MACE-MPA-0 (machine-learned potential) predicts that Mg6CdZnSe8 (C2/m) has a min. optical phonon freq. at Γ (imag. as negative) of 49.79 cm⁻¹. RPBE gives PbSi2N4 (P21/m) a computed band-gap energy of 1.01 eV. PBEsol predicts that Au8S (Immm) (started as Imm2) has a calculated density of 15.82 g cm⁻³, an average nearest-neighbor distance of 2.510 Å, an a-axis lattice constant of 5.799 Å, a lattice parameter b of 7.316 Å, a c of 7.953 Å and a closest interatomic contact involving gold of 2.352 Å. vdW-DF-C09 gives SnPtS2Se2 (C2/m) an electronic DOS in a window of about ±0.2 eV centered on the Fermi energy of 0.071 states/eV per atom.